Formula, Functional, Remark, Bulk W_sep on the GB planes [J m-2]
"diamond-structure Ge asymmetric tilt GB (Σ = 3, GB planes (771) and (113), tilt axis [1-10])", r2SCAN, not checked against measurements, 2.61
Σ73 (11 -3 4)[11-2] symmetric tilt grain boundary in bcc Ta, r2SCAN, not checked against measurements, 5.81
Σ31 (651)[-111] symmetric tilt grain boundary in bcc Fe, r2SCAN, not checked against measurements, 5.19
twin boundary on (20-21) in WC-type TaN, r2SCAN, not checked against measurements, 6.26
Σ9 (111)/(-1-15)[1-10] asymmetric tilt grain boundary in diamond-cubic C, r2SCAN, not checked against measurements, 12.16
Σ9(771)/(-5-57)[1-10] asymmetric tilt grain boundary of fcc gold, r2SCAN, not checked against measurements, 1.98
Σ59 (553)[1-10] symmetric tilt grain boundary in rock-salt HfN, r2SCAN, not checked against measurements, 4.88
(21-32) TB in h.c.p. Hf, r2SCAN, not checked against measurements, 4.20
the Σ17 (223)[1-10] symmetric tilt grain boundary in rock-salt TiC, r2SCAN, not checked against measurements, 9.94
(701) symmetric tilt boundary about the [010] axis in β-phase Sn, r2SCAN, not checked against measurements, 0.93